Computed values

| formula | system | method | remark | result |
|---|---|---|---|---|
| amorphous ternary oxide containing indium and gallium in a mole ratio of 1 to 2 | In atom (bonded to 5 O at 2.08 to 2.33 Å), pristine, quenched model 7 | r2SCAN meta-GGA | such values missed their lab check, which had only other elements; a learned potential made the glass | quadrupole coupling C_Q of ¹¹⁵In 311 MHz; field-gradient asymmetry η 0.79 |
| amorphous In-Ga-Zn oxide (In:Ga:Zn = 10:1:1) | In atom (bonded to 5 O; to 6 O without the defect; 2.39 Å from the defect) at an O vacancy (charge +2; the missing O was bonded to 4 In; nearest metals In at 2.1 Å, In at 2.4 Å, In at 2.4 Å, In at 2.7 Å and In at 3.6 Å) | r2SCAN meta-GGA | such values missed their lab check, which had only other elements; a learned potential made the glass | quadrupole coupling C_Q of ¹¹⁵In -190 MHz; field-gradient asymmetry η 0.81 |
| amorphous ternary oxide containing indium and zinc in a mole ratio of 2 to 1 | In atom (bonded to 5 O; 2.70 Å from the defect) at interstitial H (charge +1; as a hydroxyl; nearest metals In at 2.6 Å, In at 2.7 Å, In at 2.7 Å, Zn at 2.8 Å and In at 2.9 Å) | LAK on r²SCAN geometries | such values missed their lab check, which had only other elements; a learned potential made the glass; includes a lasting rearrangement of the glass | quadrupole coupling C_Q of ¹¹⁵In -174 MHz |
| amorphous In2O3 | In atom (bonded to 5 O; 3.30 Å from the defect) at an O vacancy holding two H (charge 0; as two H on metals; the missing O was bonded to 4 In; nearest metals In at 2.1 Å, In at 2.2 Å, In at 2.4 Å, In at 2.9 Å and In at 3.9 Å) | r2SCAN meta-GGA | such values missed their lab check, which had only other elements; a learned potential made the glass | quadrupole coupling C_Q of ¹¹⁵In -120 MHz; field-gradient asymmetry η 0.82 |
| amorphous ternary oxide containing indium and gallium in a mole ratio of 2 to 1 | In atom (bonded to 6 O; 3.72 Å from the defect) at an O vacancy (charge +2; the missing O was bonded to 3 In and 1 Ga; nearest metals In at 2.4 Å, Ga at 2.5 Å, In at 2.5 Å, In at 2.6 Å and Ga at 3.3 Å) | LAK on r²SCAN geometries | such values missed their lab check, which had only other elements; a learned potential made the glass; includes a lasting rearrangement of the glass | quadrupole coupling C_Q of ¹¹⁵In 262 MHz |
| amorphous In-Ga-Zn-O (In:Ga:Zn = 3:1:1) | In atom (bonded to 6 O; to 5 O without the defect; 3.64 Å from the defect) at interstitial H (charge -1; as H on metal; nearest metals In at 1.8 Å, In at 2.2 Å, In at 2.8 Å, Ga at 3.6 Å and In at 3.6 Å) | HSE06 on r²SCAN geometries | such values missed their lab check, which had only other elements; a learned potential made the glass; the structure isn't a minimum in HSE06; usually not the lowest form at this charge; includes a lasting rearrangement of the glass | quadrupole coupling C_Q of ¹¹⁵In -264 MHz |
| amorphous In-Ga-Zn-O (In:Ga:Zn = 4:1:1) | In atom (bonded to 5 O; 2.63 Å from the defect) at an O vacancy (charge +2; the missing O was bonded to 3 In and 1 Ga; nearest metals Ga at 2.3 Å, In at 2.6 Å, In at 2.6 Å, In at 2.6 Å and Zn at 2.7 Å) | r2SCAN meta-GGA | such values missed their lab check, which had only other elements; a learned potential made the glass | quadrupole coupling C_Q of ¹¹⁵In 267 MHz; field-gradient asymmetry η 0.60 |
| amorphous In-Ga-Zn-O (In:Ga:Zn = 3:2:1) | In atom (bonded to 5 O; 3.09 Å from the defect) at an O vacancy (charge +2; the missing O was bonded to 1 In, 1 Ga and 1 Zn; nearest metals Ga at 2.2 Å, In at 2.5 Å, Zn at 2.6 Å, In at 3.1 Å and Ga at 3.5 Å) | LAK on r²SCAN geometries | such values missed their lab check, which had only other elements; a learned potential made the glass | quadrupole coupling C_Q of ¹¹⁵In -307 MHz |